Calculated properties

With HSE06+D3(BJ), we obtain for LiBiO$_{3}$ (space group #167) (P = 2 GPa) a theoretical band gap of 1.8 eV. In experiments on LiBiO3 (Pccn) at ambient pressure, the optical gap is 1.8 eV (diffuse reflectance). With PBE0@PBE, we obtain for Cs$_{2}$PbGeO$_{4}$ (space group #5) a theoretical band gap of 4.4 eV. Calculations on CdZnO2 (space group R3m) with LDA (remark: doubtful: it includes the strain energy of another functional's geometry) yield a formation energy of -1.4 eV/atom. With PBEsol, we obtain for Ti$_{3}$Nb$_{2}$Cr$_{3}$N$_{8}$ (space group #6) (biaxial ε$_{∥}$ = +3.6%, (010) plane) a magnetic moment of 0.4 μB/atom.